SrTi4O9 (P4/n), temperature: 300, mass of: Sr, mass: 40.1 by Boltzmann equation in r²SCAN, with Sr's mass set to 40.1 (remark: relaxed again to a c axis 7% shorter than its try's) -> κl,avg (300 K, BTE, r2SCAN, mass of one element modified) 7.12 W/m·K, phonon thermal conductivity κph in the highest-κ direction at room temperature, from the Boltzmann equation with r2SCAN and a modified mass for one element 8.86 W/m·K, lattice thermal conductivity along the least conductive direction at room temperature (BTE, r2SCAN, one element's atomic mass modified) 3.64 W/m·K, κL,max/κL,min at room temperature (r²SCAN, BTE, mass of one element modified) 2.43, orientationally averaged lattice thermal conductivity κl at room temperature with monoisotopic elements and mass substitution on one species (Peierls–Boltzmann equation, r2SCAN) 7.19 W/m·K, r²SCAN BTE mode-averaged phonon linewidth normalized by frequency at room temperature with mass substitution on one element 1.38 %
La4O4Se2S (Amm2), temperature: 300, mass of: Se, mass: 32.1 by Boltzmann equation in r²SCAN, with Se's mass set to 32.1 -> κl,avg (300 K, BTE, r2SCAN, mass of one element modified) 4.63 W/m·K, phonon thermal conductivity κph in the highest-κ direction at room temperature, from the Boltzmann equation with r2SCAN and a modified mass for one element 6.40 W/m·K, lattice thermal conductivity along the least conductive direction at room temperature (BTE, r2SCAN, one element's atomic mass modified) 2.69 W/m·K, κL,max/κL,min at room temperature (r²SCAN, BTE, mass of one element modified) 2.38, orientationally averaged lattice thermal conductivity κl at room temperature with monoisotopic elements and mass substitution on one species (Peierls–Boltzmann equation, r2SCAN) 4.65 W/m·K, r²SCAN BTE mode-averaged phonon linewidth normalized by frequency at room temperature with mass substitution on one element 2.01 %
orthorhombic YCrB₄ (yttrium chromium boride) (Pbam, No. 55), temperature: 300, mass of: B, mass: 70.0 by Boltzmann equation in r²SCAN, with B's mass set to 70 (remark: without scattering by electrons or spins) -> κl,avg (300 K, BTE, r2SCAN, mass of one element modified) 21.94 W/m·K, phonon thermal conductivity κph in the highest-κ direction at room temperature, from the Boltzmann equation with r2SCAN and a modified mass for one element 24.97 W/m·K, lattice thermal conductivity along the least conductive direction at room temperature (BTE, r2SCAN, one element's atomic mass modified) 20.12 W/m·K, κL,max/κL,min at room temperature (r²SCAN, BTE, mass of one element modified) 1.24, orientationally averaged lattice thermal conductivity κl at room temperature with monoisotopic elements and mass substitution on one species (Peierls–Boltzmann equation, r2SCAN) 27.55 W/m·K, lattice thermal conductivity along the a axis at room temperature from the Boltzmann transport equation in r2SCAN with the atomic mass of one element changed 24.97 W/m·K
tetragonal Cd₂GeSiP₄ (I-4, No. 82), temperature: 300, mass of: Cd, mass: 24.3 by Boltzmann equation in r²SCAN, with Cd's mass set to 24.3 -> κl,avg (300 K, BTE, r2SCAN, mass of one element modified) 21.83 W/m·K, phonon thermal conductivity κph in the highest-κ direction at room temperature, from the Boltzmann equation with r2SCAN and a modified mass for one element 22.42 W/m·K, lattice thermal conductivity along the least conductive direction at room temperature (BTE, r2SCAN, one element's atomic mass modified) 21.53 W/m·K, κL,max/κL,min at room temperature (r²SCAN, BTE, mass of one element modified) 1.04, orientationally averaged lattice thermal conductivity κl at room temperature with monoisotopic elements and mass substitution on one species (Peierls–Boltzmann equation, r2SCAN) 22.41 W/m·K, r²SCAN BTE mode-averaged phonon linewidth normalized by frequency at room temperature with mass substitution on one element 0.76 %
tetragonal Ba₄OF₆ (P4₂/nmc, No. 137), temperature: 300, mass of: F, mass: 127.6 by Boltzmann equation in r²SCAN, with F's mass set to 127.6 -> κl,avg (300 K, BTE, r2SCAN, mass of one element modified) 1.87 W/m·K, phonon thermal conductivity κph in the highest-κ direction at room temperature, from the Boltzmann equation with r2SCAN and a modified mass for one element 1.87 W/m·K, lattice thermal conductivity along the least conductive direction at room temperature (BTE, r2SCAN, one element's atomic mass modified) 1.86 W/m·K, κL,max/κL,min at room temperature (r²SCAN, BTE, mass of one element modified) 1.01, orientationally averaged lattice thermal conductivity κl at room temperature with monoisotopic elements and mass substitution on one species (Peierls–Boltzmann equation, r2SCAN) 1.87 W/m·K, r²SCAN BTE mode-averaged phonon linewidth normalized by frequency at room temperature with mass substitution on one element 2.86 %
chalcopyrite AlCuS₂ (I-42d, No. 122), temperature: 300, mass of: Al, mass: 63.5 by Boltzmann equation in r²SCAN, with Al's mass set to 63.5 -> κl,avg (300 K, BTE, r2SCAN, mass of one element modified) 9.28 W/m·K, phonon thermal conductivity κph in the highest-κ direction at room temperature, from the Boltzmann equation with r2SCAN and a modified mass for one element 9.53 W/m·K, lattice thermal conductivity along the least conductive direction at room temperature (BTE, r2SCAN, one element's atomic mass modified) 9.16 W/m·K, κL,max/κL,min at room temperature (r²SCAN, BTE, mass of one element modified) 1.04, orientationally averaged lattice thermal conductivity κl at room temperature with monoisotopic elements and mass substitution on one species (Peierls–Boltzmann equation, r2SCAN) 9.32 W/m·K, r²SCAN BTE mode-averaged phonon linewidth normalized by frequency at room temperature with mass substitution on one element 3.00 %
monoclinic SnSe₂O₈ (C2/c, No. 15), temperature: 300, mass of: Se, mass: 32.1 by Boltzmann equation in r²SCAN+rVV10, with Se's mass set to 32.1 -> κl,avg (300 K, BTE, r2SCAN, mass of one element modified) 1.94 W/m·K, phonon thermal conductivity κph in the highest-κ direction at room temperature, from the Boltzmann equation with r2SCAN and a modified mass for one element 3.66 W/m·K, lattice thermal conductivity along the least conductive direction at room temperature (BTE, r2SCAN, one element's atomic mass modified) 0.88 W/m·K, κL,max/κL,min at room temperature (r²SCAN, BTE, mass of one element modified) 4.15, orientationally averaged lattice thermal conductivity κl at room temperature with monoisotopic elements and mass substitution on one species (Peierls–Boltzmann equation, r2SCAN) 1.95 W/m·K, r²SCAN BTE mode-averaged phonon linewidth normalized by frequency at room temperature with mass substitution on one element 2.57 %
monoclinic SnZnSbP (Cc, No. 9), temperature: 300, mass of: Sn, mass: 28.1 by Boltzmann equation in r²SCAN, with Sn's mass set to 28.1 -> κl,avg (300 K, BTE, r2SCAN, mass of one element modified) 12.48 W/m·K, phonon thermal conductivity κph in the highest-κ direction at room temperature, from the Boltzmann equation with r2SCAN and a modified mass for one element 13.25 W/m·K, lattice thermal conductivity along the least conductive direction at room temperature (BTE, r2SCAN, one element's atomic mass modified) 11.43 W/m·K, κL,max/κL,min at room temperature (r²SCAN, BTE, mass of one element modified) 1.16, orientationally averaged lattice thermal conductivity κl at room temperature with monoisotopic elements and mass substitution on one species (Peierls–Boltzmann equation, r2SCAN) 12.79 W/m·K, r²SCAN BTE mode-averaged phonon linewidth normalized by frequency at room temperature with mass substitution on one element 0.87 %
cubic La₃GdO (lanthanum gadolinium oxide) (Pm-3m, No. 221), temperature: 300, mass of: O, mass: 64.0 by Boltzmann equation in r²SCAN, with O's mass set to 64 (remark: without scattering by electrons or spins; metallic, and in good metals electrons carry most of the heat; the lattice part leaves out scattering by electrons, so may be too high) -> κl,avg (300 K, BTE, r2SCAN, mass of one element modified) 4.90 W/m·K, phonon thermal conductivity κph in the highest-κ direction at room temperature, from the Boltzmann equation with r2SCAN and a modified mass for one element 4.90 W/m·K, lattice thermal conductivity along the least conductive direction at room temperature (BTE, r2SCAN, one element's atomic mass modified) 4.90 W/m·K, κL,max/κL,min at room temperature (r²SCAN, BTE, mass of one element modified) 1.00, orientationally averaged lattice thermal conductivity κl at room temperature with monoisotopic elements and mass substitution on one species (Peierls–Boltzmann equation, r2SCAN) 4.95 W/m·K, lattice thermal conductivity along the a axis at room temperature from the Boltzmann transport equation in r2SCAN with the atomic mass of one element changed 4.90 W/m·K
monoclinic MgSr₂Li₄Si₂N₆ (C2/m, No. 12), temperature: 300, mass of: Mg, mass: 3.0 by Boltzmann equation in r²SCAN, with Mg's mass set to 3 -> κl,avg (300 K, BTE, r2SCAN, mass of one element modified) 2.83 W/m·K, phonon thermal conductivity κph in the highest-κ direction at room temperature, from the Boltzmann equation with r2SCAN and a modified mass for one element 3.54 W/m·K, lattice thermal conductivity along the least conductive direction at room temperature (BTE, r2SCAN, one element's atomic mass modified) 2.27 W/m·K, κL,max/κL,min at room temperature (r²SCAN, BTE, mass of one element modified) 1.56, orientationally averaged lattice thermal conductivity κl at room temperature with monoisotopic elements and mass substitution on one species (Peierls–Boltzmann equation, r2SCAN) 2.84 W/m·K, r²SCAN BTE mode-averaged phonon linewidth normalized by frequency at room temperature with mass substitution on one element 4.60 %
ilmenite BiNaO₃ (R-3, No. 148), temperature: 300, mass of: Na, mass: 112.0 by Boltzmann equation in r²SCAN, with Na's mass set to 112 -> κl,avg (300 K, BTE, r2SCAN, mass of one element modified) 3.89 W/m·K, phonon thermal conductivity κph in the highest-κ direction at room temperature, from the Boltzmann equation with r2SCAN and a modified mass for one element 4.71 W/m·K, lattice thermal conductivity along the least conductive direction at room temperature (BTE, r2SCAN, one element's atomic mass modified) 2.25 W/m·K, κL,max/κL,min at room temperature (r²SCAN, BTE, mass of one element modified) 2.10, orientationally averaged lattice thermal conductivity κl at room temperature with monoisotopic elements and mass substitution on one species (Peierls–Boltzmann equation, r2SCAN) 3.89 W/m·K, r²SCAN BTE mode-averaged phonon linewidth normalized by frequency at room temperature with mass substitution on one element 1.75 %
monoclinic Sn₃Zn₃Cu₆Se₄S₈ (Cm, No. 8), temperature: 300, mass of: S, mass: 97.0 by Boltzmann equation in r²SCAN, with S's mass set to 97 -> κl,avg (300 K, BTE, r2SCAN, mass of one element modified) 6.18 W/m·K, phonon thermal conductivity κph in the highest-κ direction at room temperature, from the Boltzmann equation with r2SCAN and a modified mass for one element 6.52 W/m·K, lattice thermal conductivity along the least conductive direction at room temperature (BTE, r2SCAN, one element's atomic mass modified) 5.60 W/m·K, κL,max/κL,min at room temperature (r²SCAN, BTE, mass of one element modified) 1.16, orientationally averaged lattice thermal conductivity κl at room temperature with monoisotopic elements and mass substitution on one species (Peierls–Boltzmann equation, r2SCAN) 6.24 W/m·K, r²SCAN BTE mode-averaged phonon linewidth normalized by frequency at room temperature with mass substitution on one element 2.07 %
Ba2ZnTeO6 (Fm-3m), temperature: 300, mass of: O, mass: 4.0 by Boltzmann equation in r²SCAN, with O's mass set to 4 -> κl,avg (300 K, BTE, r2SCAN, mass of one element modified) 5.52 W/m·K, phonon thermal conductivity κph in the highest-κ direction at room temperature, from the Boltzmann equation with r2SCAN and a modified mass for one element 5.52 W/m·K, lattice thermal conductivity along the least conductive direction at room temperature (BTE, r2SCAN, one element's atomic mass modified) 5.52 W/m·K, κL,max/κL,min at room temperature (r²SCAN, BTE, mass of one element modified) 1.00, orientationally averaged lattice thermal conductivity κl at room temperature with monoisotopic elements and mass substitution on one species (Peierls–Boltzmann equation, r2SCAN) 5.58 W/m·K, r²SCAN BTE mode-averaged phonon linewidth normalized by frequency at room temperature with mass substitution on one element 1.96 %
rhombohedral Ba₃Cr₂Se₆ (barium chromium selenide) (R-3c, No. 167), temperature: 300, mass of: Ba, mass: 226.0 by Boltzmann equation in r²SCAN, with Ba's mass set to 226 (remark: without scattering by spins) -> κl,avg (300 K, BTE, r2SCAN, mass of one element modified) 1.12 W/m·K, phonon thermal conductivity κph in the highest-κ direction at room temperature, from the Boltzmann equation with r2SCAN and a modified mass for one element 1.40 W/m·K, lattice thermal conductivity along the least conductive direction at room temperature (BTE, r2SCAN, one element's atomic mass modified) 0.98 W/m·K, κL,max/κL,min at room temperature (r²SCAN, BTE, mass of one element modified) 1.43, orientationally averaged lattice thermal conductivity κl at room temperature with monoisotopic elements and mass substitution on one species (Peierls–Boltzmann equation, r2SCAN) 1.13 W/m·K, lattice thermal conductivity along the a axis at room temperature from the Boltzmann transport equation in r2SCAN with the atomic mass of one element changed 0.98 W/m·K
MgHgSe2 (I-42d), temperature: 300, mass of: Hg, mass: 112.4 by Boltzmann equation in r²SCAN, with Hg's mass set to 112.4 -> κl,avg (300 K, BTE, r2SCAN, mass of one element modified) 1.03 W/m·K, phonon thermal conductivity κph in the highest-κ direction at room temperature, from the Boltzmann equation with r2SCAN and a modified mass for one element 1.12 W/m·K, lattice thermal conductivity along the least conductive direction at room temperature (BTE, r2SCAN, one element's atomic mass modified) 0.98 W/m·K, κL,max/κL,min at room temperature (r²SCAN, BTE, mass of one element modified) 1.14, orientationally averaged lattice thermal conductivity κl at room temperature with monoisotopic elements and mass substitution on one species (Peierls–Boltzmann equation, r2SCAN) 1.04 W/m·K, r²SCAN BTE mode-averaged phonon linewidth normalized by frequency at room temperature with mass substitution on one element 4.52 %
tetragonal Al₂CuAsSe₂ (I-4m2, No. 119), temperature: 300, mass of: Al, mass: 70.0 by Boltzmann equation in r²SCAN, with Al's mass set to 70 -> κl,avg (300 K, BTE, r2SCAN, mass of one element modified) 8.73 W/m·K, phonon thermal conductivity κph in the highest-κ direction at room temperature, from the Boltzmann equation with r2SCAN and a modified mass for one element 10.20 W/m·K, lattice thermal conductivity along the least conductive direction at room temperature (BTE, r2SCAN, one element's atomic mass modified) 5.79 W/m·K, κL,max/κL,min at room temperature (r²SCAN, BTE, mass of one element modified) 1.76, orientationally averaged lattice thermal conductivity κl at room temperature with monoisotopic elements and mass substitution on one species (Peierls–Boltzmann equation, r2SCAN) 8.80 W/m·K, r²SCAN BTE mode-averaged phonon linewidth normalized by frequency at room temperature with mass substitution on one element 1.56 %